Simulation summary

When PTaC2 (P3m1) is calculated with MACE-MPA-0 (machine-learned potential) (remark: doubtful: it includes the strain energy of another functional's geometry), the enthalpy of formation is 0.38 eV atom⁻¹.